We ran r²SCAN on SrMg$_6$Ag$_2$ (P4/mmm, no. 123) (remark: doubtful: the k-mesh, or the interpolation on it, may be too coarse) and found that its a is 4.464 Å and its c lattice constant is 10.74 Å.